{"compound": "FePdAl2 intermetallic", "space_group": "P4/mmm, No. 123", "method": "DFT-PBEsol", "softest optical mode frequency at q = 0 (negative if unstable) [cm^-1]": 147.3}
{"compound": "ZnPbF6 (zinc lead fluoride)", "space_group": "R-3, No. 148", "system": "+2% [1-100] uniaxial strain", "method": "DFT (r2SCAN)", "softest optical mode frequency at q = 0 (negative if unstable) [cm^-1]": 117.3}